Calculated properties

We ran r2SCAN+rVV10 on the etch step (*N)Si(OH)3 + H2O(g) → *NH + Si(OH)4(g) (H2O breaking the last Si-N back bond, with a neighbouring group of the surface as the proton's relay; once the site has reacted with 2 H2O) on Si3N4 (amorphous, surface NH2: 4.3 nm⁻², surface NH: 4.3 nm⁻²) (Si site, reactant r(Si-O) = 1.63, 1.64, 1.64 Å and r(Si-N) = 1.71 Å, rupture of the 1.71 Å bond, A_cell = 1.16 nm²) (remark: not checked against measurements; a better way to the gas may need less; its edge-sharing tetrahedra may be unusually reactive; one patch of a glass that a learned potential made; one site of one small amorphous model; the surface is metastable, as it has a lower form) and found that its desorption energy of the gaseous product is 1.18 eV.